Computed values

Calculations on YSc8 [I4/mmm] with DFT-LDA (remark: doubtful: it includes the strain energy of another functional's geometry) yield a formation energy from the elements of 0.1 eV atom⁻¹. Calculations on In1 La1 Mg2 Si1 [I4mm] with PET-OMAD-S (machine-learned potential) yield a C44 of 32.36 GPa, a Poisson's ratio (Voigt–Reuss–Hill average) of 0.290, an aggregate compressional wave velocity V_P of 4.441 km s⁻¹, a shear sound speed (polycrystalline) of 2.415 km s⁻¹ and an elastic Debye temperature θ_D of 280.6 K. With HSE06 hybrid DFT, we obtain for Pt substituting for Ni in Li2NiO3 [C2/m] (1 in 8) a lattice parameter a of 4.867 Å, a b of 8.422 Å, a unit cell dimension c of 4.964 Å, an average nearest-neighbor distance at the 6-coordinate dopant site of 1.989 Å and a relative change in volume per atom of 2.321 %. Calculations on a neutral S vacancy (6-fold site) in Sb2STe2 [Cm] (30-atom cell) with mBEEF yield a calculated energy separation between the highest filled and lowest empty states of 0.074 eV. With AM05, we obtain for Pt replacing Sn (Pt_Sn) in Heusler MnCo2Sn (site fraction 1/8) (remark: doubtful: it includes the strain energy of another functional's geometry) a substitutional energy of 1.2 eV. With r2SCAN+SOC, we obtain for Pd replacing Nb (Pd_Nb) in A15 Nb3Si (site fraction 1/24) a substitutional energy of -0.6 eV. With HSE06 hybrid DFT, we obtain for C3 Ta2 Y2(001) [C2/m] (16.3 Å slab) a calculated band gap E_g of 0.0 eV. With LC-ωPBE, we obtain for Be1 Hg3 Te5 Zn1 [Pm] a calculated band gap E_g of 5.2 eV.